At the PBE level, BeTe₅Zn₄ in I-4m2, no. 119 shows a computed energy gap of 1.44 eV.